r2SCAN meta-GGA predicts that a H_i-Si_Hf pair in tetragonal HfSiO4 in I4_1/amd, #141 (charge +1, C1 symmetry, local vibrational mode: the 2nd highest of 3, a bend or wag of H across its bond to O) has a mode kinetic energy fraction on the defect H of 0.90, a fraction of the mode's kinetic energy on one O atom 1.00 Å from the defect H atom of 0.05 and an angle of the mode eigenvector to the crystallographic c axis at the defect's hydrogen atom of 37 degrees. r2SCAN meta-GGA gives a H_i-Ca_Al pair in alpha-Al2O3 in R-3c, #167 (charge +1, C1 symmetry, local vibrational mode: the 3rd highest of 3, a bend or wag of H across its bond to O) a mode kinetic energy fraction on the defect H of 0.82, a fraction of the mode's kinetic energy on one O atom 0.99 Å from the defect H atom of 0.08 and an angle of the mode eigenvector to the crystallographic c axis at the defect's hydrogen atom of 68 degrees. r2SCAN meta-GGA gives a H_i-H_i pair in m-ZrO2 (charge 0, C1 symmetry, local vibrational mode: the highest of 4, mainly a stretch of H-H) a fraction of the mode's kinetic energy on one of the two H atoms of the defect of 0.51 and a proportion of the vibrational mode's kinetic energy carried by the other atom of the defect's H pair of 0.49. r2SCAN meta-GGA gives a K_i-C_Si pair in low quartz (SiO2) (charge +1, C1 symmetry, local vibrational mode: the 3rd highest of 4, in a phonon gap) (remark: may depend on the cell's size and k-points) a mode kinetic energy fraction on O at 1.36 Å from the defect C atom (higher value of 2 such neighbors) of 0.29, a mode kinetic energy fraction on the defect C of 0.21, a mode kinetic energy fraction on O at 1.43 Å from the defect C atom (higher value of 2 such neighbors) of 0.16, a fractional contribution of a nearby silicon atom to the kinetic energy of the mode (greater of 2 such contributions) of 0.10, a mode kinetic energy fraction on the smaller contributor of 2 nearby Si atoms of 0.07 and a fraction of the mode's kinetic energy on an O atom 1.36 Å from the defect's C (smaller fraction of 2 such atoms) of 0.05. r2SCAN meta-GGA predicts that a H_i-O_F pair in fluorite CaF2 (charge 0, C3v symmetry, local vibrational mode: the 2nd highest of 2, a bend or wag of H across its bond to O, 2-fold degenerate) has a mode kinetic energy fraction on the defect H of 0.95. r2SCAN meta-GGA predicts that a C_Si-Au_Si pair in Si-I (charge 0, Cs but nearly C3v symmetry, local vibrational mode: the 2nd highest of 2) has a mode kinetic energy fraction on the defect C of 0.78, a kinetic energy fraction of the mode localized on the larger contributor of the 2 Si neighbors at 1.94 Å from the defect C of 0.10, a fraction of the mode's kinetic energy on a Si atom 1.94 Å from the defect's C atom (smaller fraction of 2 such atoms) of 0.09 and an angular deviation from ⟨110⟩ of the motion of the carbon atom in the defect of 2 degrees. r2SCAN meta-GGA predicts that a H_i-V_As pair in CuAu-I ordered In0.5Ga0.5As in P-4m2, #115 (In and Ga in alternate (001) planes (the real alloy is mostly random), charge 0, Cs symmetry, local vibrational mode: the 3rd highest of 3, a bend or wag of H across its bond to Ga) (remark: the structure may be metastable in r2SCAN) has a mode kinetic energy fraction on the defect H of 0.96 and an angle of the mode eigenvector to the crystallographic c axis at the defect's hydrogen atom of 34 degrees. r2SCAN meta-GGA predicts that a Mg_Si center in β-Si3N4 in P6_3/m, #176 (charge 0, Cs symmetry, local vibrational mode: the 5th highest of 6, mostly of atoms other than the defect's Mg, in a phonon gap) has a mode kinetic energy fraction on N at 1.92 Å from the defect Mg atom (higher value of 2 such neighbors) of 0.48, a mode kinetic energy fraction on the defect Mg of 0.10, a fractional contribution of a nearby silicon atom to the kinetic energy of the mode (greater of 2 such contributions) of 0.08, a mode kinetic energy fraction on the smaller contributor of 2 nearby Si atoms of 0.08 and a fraction of the mode's kinetic energy on an N atom 1.92 Å from the defect's Mg (smaller fraction of 2 such atoms) of 0.03.